Simulation summary

Q: What does hybrid DFT (HSE06) give for a substitutional Mg impurity at the Cu site (Mg_Cu) in tetragonal BaCu2O2 (I4_1/amd, #141)?
A: The transition level above valence band (+1/0) is 2.50 eV and the transition level below conduction band (+1/0) is 0.08 eV.